{"compound": "tetragonal Zn2SeTe", "space_group": "P-4m2", "system": "2 GPa", "method": "PET-MAD-S 1.6 (machine-learned potential)", "average lattice thermal conductivity at 300 K [W/(m·K)]": 17.84, "κ_ph(300 K) perpendicular to the c axis [W/(m·K)]": 18.28, "lattice thermal conductivity parallel to c (300 K) [W/(m·K)]": 16.97, "direction-averaged lattice contribution to the thermal conductivity at 300 K with every element isotopically pure [W/(m·K)]": 18.70}